Formula	Case	Functional	Remark	O 1s binding energy (referenced to the vacuum level of the adsorbate-free surface, calibrated to one measured line) [eV]	ΔBE(O 1s) vs. the substrate peak [eV]	Initial-state component of the O 1s binding energy shift with respect to the substrate line [eV]	O 1s core-level shift from the substrate line (final-state part only) [eV]
fluorinated (001) surface of monoclinic HfO2 with a bridging F coverage of 7.6 nm⁻²	surface O atom (bonded to 2 Hf, and to Si of the adsorbate; 0.4 Å below the adsorbate-free surface's top heavy atom) beside intact adsorbed SiF4, coverage 0.95 per nm²	r2SCAN ΔSCF on r2SCAN+rVV10 geometries	its lab check passed, but had no case like this; one of several forms of this termination; the surface is metastable, as it has a lower form; at best metastable, as a reacted form is lower	537.55	1.11	0.24	0.87